Simulation summary

When amorphous Zn79Sn21 oxide is calculated with r²SCAN+rVV10 (remark: a learned potential made the glass; this method failed its lab check; its conductivities tend to be low), the Allen-Feldman thermal conductivity (100 K) is 0.458 W/(m K), the Allen-Feldman thermal conductivity (150 K) is 0.589 W/(m K), the Allen-Feldman thermal conductivity (200 K) is 0.677 W/(m K), the Allen-Feldman thermal conductivity (250 K) is 0.737 W/(m K), the Allen-Feldman thermal conductivity (400 K) is 0.827 W/(m K) and the Allen-Feldman thermal conductivity (500 K) is 0.853 W/(m K).
We ran r²SCAN+rVV10 on Bi2O3-Nb2O5 glass (molar ratio 58:42) (remark: a learned potential made the glass; this method failed its lab check; its conductivities tend to be low) and found that its Allen-Feldman thermal conductivity (600 K) is 0.670 W/(m K).
We ran r²SCAN+rVV10 on Ta2O5-SrO-ZrO2-SiO2 glass (molar ratio 41.8:25.5:25.5:7.1) (remark: a learned potential made the glass; this method failed its lab check; its conductivities tend to be low) and found that its Allen-Feldman thermal conductivity (600 K) is 0.774 W/(m K).
When Se57Ge26S17 glass is calculated with r²SCAN+rVV10 (remark: a learned potential made the glass; this method failed its lab check; its conductivities tend to be low), the Allen-Feldman thermal conductivity (600 K) is 0.145 W/(m K).
We ran r²SCAN+rVV10 on Al2O3-BaO-HfO2-SrO glass (molar ratio 36.1:29.9:17.7:16.3) (remark: a learned potential made the glass; this method failed its lab check; its conductivities tend to be low) and found that its Allen-Feldman thermal conductivity (600 K) is 0.763 W/(m K).
When amorphous Zn55Si30Ga15 oxide is calculated with r²SCAN+rVV10 (remark: a learned potential made the glass; this method failed its lab check; its conductivities tend to be low), the Allen-Feldman thermal conductivity (600 K) is 0.767 W/(m K).
When Si0.65Al0.23Ba0.12O1.31N0.31 glass is calculated with r²SCAN+rVV10 (remark: a learned potential made the glass; this method failed its lab check; its conductivities tend to be low), the Allen-Feldman thermal conductivity (600 K) is 1.08 W/(m K).
We ran r²SCAN+rVV10 on Te50Se36Ge14 glass (remark: a learned potential made the glass; the alloy has partly unmixed; this method failed its lab check; its conductivities tend to be low) and found that its Allen-Feldman thermal conductivity (100 K) is 0.122 W/(m K), its Allen-Feldman thermal conductivity (150 K) is 0.126 W/(m K), its Allen-Feldman thermal conductivity (200 K) is 0.127 W/(m K), its Allen-Feldman thermal conductivity (250 K) is 0.128 W/(m K), its Allen-Feldman thermal conductivity (400 K) is 0.129 W/(m K) and its Allen-Feldman thermal conductivity (500 K) is 0.129 W/(m K).